DFT results

crystal & symmetry & functional & result \\
\hline
Nb$_2$Rh$_2$GaSb & I$\bar{4}$2d & r²SCAN & principal EFG component V$_{zz}$ at the Nb site -2.25 ×10²¹ V/m²; asymmetry parameter η of the Nb EFG tensor 0.98; Nb NQCC (absolute value) 17.4 MHz; highest Nb NQR frequency 2.66 MHz; principal EFG component V$_{zz}$ at the Rh site -4.53 ×10²¹ V/m²; asymmetry parameter η of the Rh EFG tensor 0.98 \\
MgPt$_2$In & P4/mmm & r²SCAN & principal EFG component V$_{zz}$ at the Mg site -0.97 ×10²¹ V/m²; asymmetry parameter η of the Mg EFG tensor 0.00; Mg NQCC (absolute value) 4.67 MHz; highest Mg NQR frequency 1.40 MHz; principal EFG component V$_{zz}$ at the In site -2.09 ×10²¹ V/m²; asymmetry parameter η of the In EFG tensor 0.00 \\
ZrMn$_5$Ga$_7$ & Imm2 & r²SCAN & principal EFG component V$_{zz}$ at the Zr site 2.17 ×10²¹ V/m²; asymmetry parameter η of the Zr EFG tensor 0.05; Zr NQCC (absolute value) 9.25 MHz; highest Zr NQR frequency 2.77 MHz \\
U$_2$Co$_2$In & P4/mbm & r²SCAN & principal EFG component V$_{zz}$ at the Co site -5.17 ×10²¹ V/m²; asymmetry parameter η of the Co EFG tensor 0.89; Co NQCC (absolute value) 52.5 MHz; highest Co NQR frequency 10.3 MHz; principal EFG component V$_{zz}$ at the In site 7.99 ×10²¹ V/m²; asymmetry parameter η of the In EFG tensor 0.00 \\